Simulation summary

K2H4Si3B2O12 (Fdd2) / DD-r2SCANH / computed band-gap energy: 10.15 eV
Pb(SeO3)2 (P21/c) / HSE06 hybrid DFT / computed band-gap energy: 2.69 eV
CsMn4P3 (P4/mmm) / r2SCAN+rVV10 / computed band-gap energy: 0.40 eV
Mg3Fe2O4(OH)4 (P-3m1) / r2SCAN+rVV10 / computed band-gap energy: 1.34 eV
LiMn2AsS (P4/nmm) / HSE06 hybrid DFT / computed band-gap energy: 1.76 eV
Cs2HgPb (Cmcm) / HSE06 hybrid DFT / computed band-gap energy: 0.63 eV
SiBPO6 (C2) / an optimally tuned hybrid / computed band-gap energy: 10.66 eV
AcSn2Br7 (Pmn21) / r2SCAN+rVV10 / computed band-gap energy: 2.75 eV